{"compound": "AlSc2GaIn2N6", "space_group": "No. 8", "method": "DFT (PBE)", "mixing enthalpy with respect to P31m In2GaAl3N6 and P31m In2GaSc3N6 [meV/atom]": -3.732}